Simulation summary

* a-MoO3 with 4.1 OH/nm² (Mo native oxide model), reaction Hf(NMe2)4 → Hf(NMe2)3* + NMe2* (Hf(NMe2)4 = tetrakis(dimethylamido)hafnium) at a full inhibitor layer of bis(dimethylamino)dimethylsilane (bound by SiMe2(NMe2)2 + H* → SiC4H12N* + C2H7N; 2.0 per nm²), less one molecule per cell,, 1.46 nm² of surface per supercell: rev-vdW-DF2//r2SCAN+rVV10 (remark: not checked against measurements; in the adsorbed product the ligand only bridges to the surface; one patch of a glass that a learned potential made) E(adsorbed products) − E(separated reactants) -1.39 eV
* (110)-oriented silicon terminated with one hydrogen per topmost surface atom, reaction Si-H* + MoOCl4 → Si-(MoOCl4·H)*, 1.25 nm² of surface per supercell: optB88-vdW//r2SCAN+rVV10 (remark: not checked against measurements) E(adsorbed products) − E(separated reactants) -0.38 eV
* a-SiO2 with a surface OH coverage of 4.1 per nm², reaction O-H* + Ta(NtBu)(NMe2)3 → O-Ta(NtBu)(NMe2)2* + HNMe2 (Ta(NtBu)(NMe2)3 = (tert-butylimido)tris(dimethylamido)tantalum) at a full inhibitor layer of (dimethylamino)trimethylsilane (bound by SiMe3(NMe2) + H* → SiC3H9* + C2H7N; 2.8 per nm²), 1.45 nm² of surface per supercell: optB88-vdW//r2SCAN+rVV10 (remark: not checked against measurements; one patch of a glass that a learned potential made; the slab has a lower form) E(adsorbed products) − E(separated reactants) 0.31 eV, energy of the separated products relative to the separated reactants 0.64 eV
* monoclinic HfO2(001) after amination to coverages of 3.8 nm⁻² bridging NH2 and 3.8 nm⁻² bridging OH, reaction [C4H9S]* + HfCl4 → Cl* + [C4H9S]HfCl3 at a full inhibitor layer of butanethiol (bound by BuSH + NH2* → C4H9S* + NH3; 3.8 per nm²), 1.06 nm² of surface per supercell: ωB97M-V//r2SCAN+rVV10 (remark: not checked against measurements; in the adsorbed product the ligand only bridges to the surface; the slab has a lower form) E(adsorbed products) − E(separated reactants) 0.07 eV
* clean (10-10) surface of ruthenium, reaction Ru(EtCp)2 → Ru(EtCp)* + EtCp* (Ru(EtCp)2 = bis(ethylcyclopentadienyl)ruthenium), 0.92 nm² of surface per supercell: rev-vdW-DF2//r2SCAN+rVV10 (remark: not checked against measurements; its electronic state is in doubt; r2SCAN+rVV10's magnetism here may be an artefact) E(adsorbed products) − E(separated reactants), with the surface annealed -3.63 eV
* amorphous Si3N4 with 4.3 NH2 and 4.3 NH per nm², carrying the product of N-H* + Ru(cymene)(chd) → N-Ru(cymene)(chd·H)*, reaction Ru(cymene)(chd·H)* + H2 → Ru(chd·H)(H2)* + cymene (with the co-reactant's H-H bond parted), 1.16 nm² of surface per supercell: r2SCAN+rVV10 (remark: not checked against measurements; its edge-sharing tetrahedra may be unusually reactive; one patch of a glass that a learned potential made; the reference surface relaxed to a lower form; the slab has a lower form; the surface rearranged as it relaxed) E(adsorbed products) − E(separated reactants) -0.51 eV, energy of the separated products relative to the separated reactants 0.29 eV, byproduct desorption energy, E_des 0.79 eV
* TiN(100) (clean surface), reaction RuO4 → RuO3* + O* at a full inhibitor layer of 2,2,6,6-tetramethyl-3,5-heptanedione (enol) (bound by Hthd → C11H19O2* + ½ H2; 1.7 per nm²), 1.78 nm² of surface per supercell: rev-vdW-DF2//r2SCAN+rVV10 (remark: not checked against measurements; its electronic state is in doubt; other bonds change too) E(adsorbed products) − E(separated reactants) -7.33 eV
* OH-covered Cu2O(100) (5.6 bridging OH per nm²), a model for native Cu oxide, reaction Ru(cymene)(chd) → C16H21Ru* + H* (by C-H scission, and then H2O leaves to the gas, taking the surface's OH with it; Ru(cymene)(chd) = (1,3-cyclohexadiene)(p-cymene)ruthenium), 1.43 nm² of surface per supercell: HSE06-D3(BJ)//r2SCAN+rVV10 (remark: not checked against measurements) energy of the separated products relative to the separated reactants -0.81 eV
* clean (110) surface of molybdenum, reaction MoO2Br2 → MoOBr2* + O* at a full inhibitor layer of butanethiol (bound by BuSH → C4H9S* + ½ H2; 5.9 per nm²), 1.54 nm² of surface per supercell: r2SCAN+rVV10 (remark: not checked against measurements; the inhibitors move aside, over an unknown barrier) E(adsorbed products) − E(separated reactants) -2.42 eV
* clean (0001) surface of cobalt, reaction CoCp(CO)2 → Co(CO)2* + C5H5* (CoCp(CO)2 = dicarbonyl(cyclopentadienyl)cobalt) at a full inhibitor layer of (dimethylamino)trimethylsilane (bound by SiMe3(NMe2) → SiC5H14N* + ½ H2; 2.0 per nm²), less one molecule per cell,, 1.47 nm² of surface per supercell: rev-vdW-DF2//r2SCAN+rVV10 (remark: not checked against measurements; other bonds change too) E(adsorbed products) − E(separated reactants) -2.46 eV
* a-Ta2O5 (4.7 OH nm⁻²) bearing O-Ru(dmpd)* from O-H* + Ru(dmpd)2 → O-Ru(dmpd)* + Hdmpd, reaction Ru(dmpd)* + H2 → RuH* + Hdmpd, 1.27 nm² of surface per supercell: r2SCAN+rVV10 (remark: not checked against measurements; one patch of a glass that a learned potential made; the precursor's own reaction is doubtful; the reference surface relaxed to a lower form; the slab has a lower form) E(adsorbed products) − E(separated reactants) -0.29 eV, energy of the separated products relative to the separated reactants 2.97 eV, E(separated products) − E(separated reactants), with the surface annealed 2.21 eV, byproduct desorption energy, E_des 3.26 eV
* distorted cubic TaN(100), bare, reaction C2H3O2* → CH3* + CO2 at a full inhibitor layer of acetic acid (bound by AcOH → C2H3O2* + ½ H2; 5.2 per nm²), 1.54 nm² of surface per supercell: rev-vdW-DF2//r2SCAN+rVV10 (remark: r2SCAN+rVV10 missed its lab check on layers' densities and losses; a structure isn't fully relaxed; the ideal slab's distortion is peculiar to this cell) energy change of reaction, with the gaseous product released from the surface 2.62 eV, byproduct desorption energy, E_des 0.54 eV
* clean (111) surface of copper, reaction [C3H7O]* + Ru(EtCp)2 → EtCp* + [C3H7O]Ru(EtCp) (Ru(EtCp)2 = bis(ethylcyclopentadienyl)ruthenium) at a full inhibitor layer of isopropanol (bound by iPrOH → C3H7O* + ½ H2; 3.4 per nm²), 1.48 nm² of surface per supercell: optB88-vdW//r2SCAN+rVV10 (remark: not checked against measurements) energy of the separated products relative to the separated reactants 2.36 eV
* W(110), with half a layer of O in threefold hollows (2×1), reaction [C4H9S]* + HfCl4 → Cl* + [C4H9S]HfCl3* at a full inhibitor layer of butanethiol (bound by BuSH → C4H9S* + ½ H2; 5.3 per nm²), less one molecule per cell,, 1.70 nm² cell: optB88-vdW//r2SCAN+rVV10 (remark: not checked against measurements; the reference layer relaxed to a lower form) E(adsorbed products) − E(separated reactants) -0.78 eV, energy of the separated products relative to the separated reactants 1.42 eV
* TiC(100) (clean surface), reaction C4H9S* → C4H9* + S* at a full inhibitor layer of butanethiol (bound by BuSH → C4H9S* + H*; 2.5 per nm²), 1.21 nm² of surface per supercell: optB88-vdW//r2SCAN+rVV10 (remark: r2SCAN+rVV10 missed its lab check on layers' densities and losses; a product that is written as adsorbed lies loose; the products may lie far above their lowest places) reaction energy ΔE, products in the adsorbed state 0.61 eV
* a-InGaZnO4 with a surface OH coverage of 6.9 per nm², reaction O-H* + RuO4 → O-RuO3(OH)*, 1.16 nm² of surface per supercell: rev-vdW-DF2//r2SCAN+rVV10 (remark: not checked against measurements; one patch of a glass that a learned potential made; the slab has a lower form) E(adsorbed products) − E(separated reactants) 0.15 eV
* (0001)-oriented hexagonal La2O3 with a hydroxyl-terminated surface carrying 10.0 OH sites per nm², reaction MoO2Cl2 → MoO2Cl* + Cl* at a full inhibitor layer of butanethiol (bound by BuSH + OH* → C4H9S* + H2O; 5.8 per nm²), 1.20 nm² of surface per supercell: optB88-vdW//r2SCAN+rVV10 (remark: not checked against measurements; includes a rearrangement of the surface; other bonds change too; the slab has a lower form; the surface has many forms, and lower ones may exist) E(adsorbed products) − E(separated reactants) 0.96 eV
* Si0.5Ge0.5(100) with OH on each dimer's Si and H on its Ge, on alternate sides of the row, reaction MoO2Cl2 → MoOCl2(H)* + O* (in which the surface's Si-Ge bond parts, with what it took from the surface in brackets, with further changes of bonds), 1.22 nm² of surface per supercell: HSE06-D3(BJ)//r2SCAN+rVV10 (remark: not checked against measurements; one random arrangement of the alloy; other bonds change too) E(adsorbed products) − E(separated reactants) -1.96 eV
* bare C54-phase TiSi2(001), reaction C4H10O3P* + H2O → BuPO3H2 + OH* at a full inhibitor layer of butylphosphonic acid (bound by BuPO3H2 → PC4H10O3* + H*; 3.8 per nm²), 1.57 nm² of surface per supercell: r2SCAN+rVV10 (remark: this method missed its lab check on layers' densities and losses; the slab has a lower form) E(adsorbed products) − E(separated reactants) -0.13 eV, energy of the separated products relative to the separated reactants 2.78 eV, byproduct desorption energy, E_des 2.90 eV
* hydroxylated monoclinic ZrO2 (-111) surface with a bridging OH density of 4.5 nm⁻², reaction Zr(NMe2)4 → Zr(NMe2)3* + NMe2* (Zr(NMe2)4 = tetrakis(dimethylamido)zirconium) at a full inhibitor layer of butanethiol (bound by BuSH + OH* → C4H9S* + H2O; 3.0 per nm²), less one molecule per cell,, 1.33 nm² of surface per supercell: HSE06-D3(BJ)//r2SCAN+rVV10 (remark: not checked against measurements; in the adsorbed product the ligand only bridges to the surface) E(adsorbed products) − E(separated reactants) -2.11 eV
* a-Al2O3 with a surface OH coverage of 7.2 per nm², reaction [C6H5FN]* + MoCl5 → Cl* + [C6H5FN]MoCl4 at a full inhibitor layer of FC6H4NH2 (bound by FC6H4NH2 + OH* → C6H5NF* + H2O; 3.6 per nm²), 1.11 nm² of surface per supercell: r2SCAN+rVV10 (remark: not checked against measurements; one patch of a glass that a learned potential made; the slab has a lower form) energy of the separated products relative to the separated reactants -0.11 eV